First-principles data

clean (001) surface of Si0.25Ge0.75, 2×1-reconstructed, band of the symmetric B-H stretch of BH2 bonded to Si (one mode per cell) at the reacting site after the step BH3(g) → BH2* + H* (at the two atoms of one dimer (bare Si and bare Si)), lateral cell size 2.5 nm² by rev-vdW-DF2 (remark: the product may have lower forms) => mean bond distance of the stretching bonds 1.202 angstrom
α-quartz SiO2(0001) (9.7 geminal silanols nm⁻²), band of the O-H stretch of hydrogen-bonded OH bonded to Si (the higher in wavenumber of 2 such; one mode per cell) at the reacting site after the step O-H* + SiMe3(NMe2) → O-SiMe3* + HNMe2, lateral cell size 1.4 nm² by GGA-PBEsol (remark: the product may have lower forms) => mean bond distance of the stretching bonds 0.995 angstrom
(2×2)-O/Ru(0001), 0.25 ML in hcp hollow sites, band of the antisymmetric C-H stretch of CH3 bonded to Pt (4 modes per cell) at the reacting site after the step Pt(MeCp)Me3 → Pt(MeCp)Me2* + Me*, lateral cell size 1.0 nm² by rev-vdW-DF2 (remark: the product may have lower forms) => mean bond distance of the stretching bonds 1.100 angstrom
amorphous InGaZnO4 slab bearing 6.9 OH per square nanometer of surface, band of the O-H stretch of hydrogen-bonded OH bonded to In and Zn (one mode per cell) at the reacting site before the step O-H* + O-SiH2(NHtBu)* → (O)2SiH2* + tBuNH2 (earlier: SiH2(NHtBu)2 binds at O-H and loses NHtBu as tBuNH2), lateral cell size 1.2 nm² by r2SCAN+rVV10 (remark: one small patch, and a learned potential made the glass) => mean bond distance of the stretching bonds 0.970 angstrom, Cartesian spring constant between the bonded atoms along the internuclear axis 46.3 eV/Å², H-bond contact distance between H and O 2.07 angstrom
bare Mo(110), band of the Ta-Cl stretch of Cl bonded to Mo and Ta (mixed with the symmetric Mo-Cl stretch of Cl bonded to three Mo; one mode per cell) at the reacting site after the step TaCl5 → TaCl4* + Cl*, 1.1 nm² cell by r2SCAN+rVV10 (remark: the product may have lower forms) => mean bond distance of the stretching bonds 2.417 angstrom, Cartesian spring constant between the bonded atoms along the internuclear axis 7.5 eV/Å², portion of the band attributable to the stated motion 49 %
TiN(111), with a full layer of O in the places of the next N, and H on one O in three, band of the Mo-Cl stretch of Cl bonded to Mo (mixed with the motion of the slab's own bonds; one mode per cell) at the reacting site after the step O-H* + MoO2Cl2 → O-MoO2Cl* + HCl, 0.9 nm² cell by rev-vdW-DF2 (remark: an idealized termination; the product may have lower forms) => mean bond distance of the stretching bonds 2.254 angstrom
Ir(111) with a (2×2) O adlayer at quarter-monolayer coverage in fcc hollows, band of the antisymmetric C-H stretch of CH3 bonded to Pt (6 modes per cell) at the reacting site after the step Pt(MeCp)Me3 → C9H15Pt* + H* (Pt(MeCp)Me3 dissociates at a C-H bond of the ring's methyl), lateral cell size 1.0 nm² by r2SCAN+rVV10 (remark: the product may have lower forms) => mean bond distance of the stretching bonds 1.092 angstrom, Cartesian spring constant between the bonded atoms along the internuclear axis 30.6 eV/Å²
p(2×2) buckled-dimer reconstruction of clean Si(100), band of the antisymmetric N-C stretch of CH3 bonded to N (the highest in wavenumber of 3 such; one mode per cell) at the reacting site after the step HfCp(NMe2)3 → Hf(C5H5)(NMe2)2* + NMe2*, lateral cell size 1.2 nm² by GGA-PBEsol (remark: the product may have lower forms) => mean bond distance of the stretching bonds 1.447 angstrom
hydroxyl-covered (0001) face of alpha-Al2O3 with 15.3 bridged OH groups/nm², band of the Hf-O stretch of O bonded to two Al and Hf (mixed with the Al-O stretch of O bonded to two Al and Hf; one mode per cell) at the reacting site after the step O-H* + HfI4 → O-HfI3* + HI, lateral cell size 1.4 nm² by GGA-PBEsol (remark: the product may have lower forms) => mean bond distance of the stretching bonds 1.951 angstrom
(0001) surface of β-Si3N4 bearing 6.0 NH2 and 6.0 NH per square nanometer, band of the antisymmetric N-H stretch of weakly hydrogen-bonded NH2 bonded to Si (5 modes per cell) at the reacting site before the step N-MoF5* + N2H4 → N-MoF4(NHNH2)* + HF (earlier: MoF6 binds at N-H and loses F as HF; one surface proton had also moved), lateral cell size 1.5 nm² by rev-vdW-DF2 => mean bond distance of the stretching bonds 1.020 angstrom
hydroxylated m-HfO2(001) with 7.6 bridging OH/nm², band of the Hf-O stretch of O bonded to two Hf (mixed with the antisymmetric Hf-O stretch of O bonded to three Hf; skeletal bend at Hf bonded to Cl and four O; one mode per cell) at the reacting site after the step O-H* + (O)2HfCl2* → (O)3HfCl* + HCl (earlier: HfCl4 binds at O-H and loses Cl as HCl, then the grafted group loses Cl as HCl to another O-H; one surface proton had also moved), lateral cell size 1.1 nm² by rev-vdW-DF2 (remark: the product may have lower forms) => mean bond distance of the stretching bonds 2.003 angstrom
hydroxylated m-ZrO2(001) with 7.5 bridging OH/nm², band of the O-H stretch of OH bonded to two Zr (4 modes per cell) at the reacting site before the step O-H* + HfCl4 → O-HfCl3* + HCl, lateral cell size 1.1 nm² by rev-vdW-DF2 => mean bond distance of the stretching bonds 0.972 angstrom
AlN(10-10) with 1 ML NH2 atop surface Al and 1 ML H atop surface N (one per site), band of the free N-H stretch of hydrogen-bonded NH2 bonded to Al (one mode per cell) at the reacting site before the step N-H* + N-Hf(NH2)3* → (N)2Hf(NH2)2* + NH3 (earlier: HfCl4 binds at N-H and loses Cl as HCl, then NH3 replaces the grafted group's Cl with NH2, releasing HCl (three times)), lateral cell size 0.9 nm² by r2SCAN+rVV10 => mean bond distance of the stretching bonds 1.010 angstrom, Cartesian spring constant between the bonded atoms along the internuclear axis 42.3 eV/Å²
4H-SiC(0001), with one OH on each top Si atom, band of the O-H stretch of weakly hydrogen-bonded OH bonded to Si (3 modes per cell) at the reacting site after the step O-H* + HfCl4 → O-HfCl3* + HCl, 1.0 nm² cell by rev-vdW-DF2 (remark: an idealized termination; the product may have lower forms) => mean bond distance of the stretching bonds 0.980 angstrom
pristine Rh(111), band of the W-Cl stretch of Cl bonded to Rh and W (mixed with the Rh-Cl stretch of Cl bonded to Rh and W; one mode per cell) at the reacting site after the step WCl5 → WCl4* + Cl*, lateral cell size 1.0 nm² by rev-vdW-DF2 (remark: the product may have lower forms) => mean bond distance of the stretching bonds 2.394 angstrom
bare GaAs(110), band of the Ga-N stretch of N bonded to two C and Ga (mixed with the skeletal bend at N bonded to two C and Ga; the higher in wavenumber of 2 such; one mode per cell) at the reacting site after the step SiMe3(NMe2) → SiMe3* + NMe2*, lateral cell size 1.4 nm² by GGA-PBEsol (remark: the product may have lower forms) => mean bond distance of the stretching bonds 1.869 angstrom